crystal  symmetry  case  functional  remark  result  measured
SrAlGeH  P3m1  biaxially strained by +2% in the (10-10) plane  MS2  -  average electron effective mass 0.25 m_e  -
ZnAlNSe  R3m  -  r²SCAN+SOC  -  E_form -0.71 eV atom⁻¹  -
AgAuSrO2  C2/c  -  r²SCAN  -  average electron effective mass 0.88 m_e  -
CaOsFeP2  I-4m2  -  GGA-PBEsol  -  B_0 124 GPa  -
C12H8AuN5O3  C2  -  HISS+SOC  -  computed E_g 3.05 eV  -
Pd2Si  P63/mmc  -  WC  -  electronic DOS in a window of about ±0.2 eV centered on the Fermi energy 0.458 states/eV per atom  -
SrRhHgGa2  P4/mmm  -  vdW-DF3-opt2  without LO-TO splitting  top zone-centre optical mode 304 cm^-1  -
LaYAgAl  P4mm  -  BLYP  doubtful: it includes the strain energy of another functional's geometry  E_form -0.39 eV atom⁻¹  -
TiW8  I4/mmm  -  SG4  -  electronic DOS in a window of about ±0.2 eV centered on the Fermi energy 0.345 states/eV per atom  -
TiFe3Al2  P4/mmm  -  r²SCAN-L  -  electronic DOS in a window of about ±0.2 eV centered on the Fermi energy 0.760 states/eV per atom; spin polarization P close to the Fermi level -57.34 %; maximum local spin moment 1.223 Bohr magnetons  -
IrCu4Ag  P3m1  -  HISS  -  computed E_g 0.00 eV  -
cubic BaNbO3  -  at 6 GPa  r²SCAN  -  unit-cell edge length a 4.058 Å; density ρ 6.912 g/cm3; average distance from each atom to its closest neighbor 2.197 Å; shortest Ba–X distance (X in the first shell) 2.870 Å; longest Ba–neighbour distance in the first coordination sphere 2.870 Å; dilatation ΔV/V -2.994 %  BaNbO3 (perovskite, Pm-3m) at ambient pressure: a = 4.085 Å (first of two samples, powder diffraction)